Computed values

[r²SCAN+rVV10] BaSb (P-6m2): computed energy band gap = 0.3 eV
[r²SCAN+U] monoclinic AlLa2MnO6 (P2_1/c, No. 14): computed energy band gap = 0.8 eV
[PBE] PrOS (Cmce) (remark: 4f levels left out): computed smallest direct gap = 1.96 eV
[r²SCAN+rVV10] triclinic Br2S2V (P-1, No. 2): maximum on-site magnetic moment = 1.07 μ_B, μ_0M_s = 0.00 T, energy change from FM to the most stable non-FM ordering = -122 meV per magnetic atom
[r2SCAN] FeOsSi2 (P4/mmm): computed energy band gap = 0.0 eV
[r²SCAN+rVV10] cubic I2V (Fd-3m, No. 227): magnetization M = 0.0 Bohr magnetons per atom
[r²SCAN+rVV10] Cs2RbTe2 (R-3m): volumetric mass density = 4.18 g/cm³, atomisation energy per atom = 2.62 eV atom⁻¹
[r2SCAN] tetragonal LaNaS2 (I4_1/amd, No. 141): V/N = 26 Å3/atom